Computed values

Task: estimate the DFT (r2SCAN) result for an O atom (bonded to 4 In; 3.59 Å from the defect) at an O vacancy (charge +2; the missing O was bonded to 3 In; nearest metals In at 1.9 Å, In at 2.1 Å, In at 2.6 Å, Zn at 2.9 Å and Zn at 3.3 Å) in indium zinc oxide (amorphous, 1 In per 1 Zn) (remark: not checked against measurements; a learned potential made the glass; without the cell's charged background, about 0.2 eV higher per unit of positive charge; with the core hole its sign may differ).
Answer: initial-state O 1s core-level binding energy shift relative to the O average in the defect-free film 0.57 eV and O 1s binding energy shift in the initial-state approximation, relative to the same atom without the defect -0.07 eV

Q: What does RPBE ΔSCF on r²SCAN+rVV10 geometries give for an I atom (bonded to 3 Rh of the surface; one of 2 alike) of reacted SiH2I2 (split into SiH (on Rh), H (on Rh) and 2 × I (on Rh)) on bare Rh(111) (coverage 1.01 per nm²) (remark: its lab check passed, but had no case like this; other products may be lower)?
A: The iodine 3d5/2 electron binding energy below the Fermi level after calibration against a single experimental peak is 619.78 eV.